We ran DFT (PBE) on Si_Pb in La5Pb3Cl (P63/mcm, No. 193) (site fraction 1/12) (remark: doubtful: it includes the strain energy of another functional's geometry) and found that its substitution energy is 0.18 eV.